When the (010) surface of ZnMoO4 (P21/c) (10.2 Å film) is calculated with r2SCAN, the electron affinity is 3.9 eV.
When the (110) face of yttrium silver tin telluride (YAgSnTe₃) (No. 11) (film thickness 7.6 Å) is calculated with PBEsol, the electron affinity is 4.0 eV.
We ran LDA on the (11-20) surface of Ga2NAs (R3m) (3.6 Å film) and found that its electron affinity is 3.7 eV.
When a KHSe₃(001) slab (No. 2) (film thickness 18.9 Å) is calculated with PBEsol, the electron affinity is 4.0 eV.
We ran MVS on a RbAuSeS₂(100) slab (No. 15) (film thickness 12.1 Å) (remark: doubtful: the cells may differ in a second way, such as a distortion that only some of them made, so their differences needn't come from the stated change) and found that its electron affinity is 3.1 eV.
When the (001) face of calcium vanadium oxide (CaV₂O₆) (No. 15) (film thickness 11.1 Å) is calculated with PBEsol, the electron affinity is 4.3 eV.
When an ordered K₀.₅Na₀.₅GeAs(112̄0) slab (No. 156) (film thickness 3.8 Å) is calculated with TASK, the electron affinity is 1.7 eV.
We ran r²SCAN+D4 on a K₂TlPO₄(100) slab (No. 44) (film thickness 14.2 Å) and found that its electron affinity is 2.4 eV.